{"compound": "thermal ALD of tungsten films on W(110) from WOF4, with Si2H6 as the second reactant", "system": "doses: 10 Pa for 2 s then 100 Pa for 10 s, with 5 s purges", "method": "a mean-field microkinetic model on optB88-vdW//rev-vdW-DF2 (worse than guessing on published processes)", "remark": "this model missed its lab check; some by-products' volatility is assumed; saturation is unsure, as dense layers rebuild the surface; self-limited growth, with solid SiO2 favoured; the outcome rests on a by-product's vapour pressure, which is very unsure", "net W gain per ALD cycle at a substrate temperature of 200 °C [atoms/nm²]": 4.4}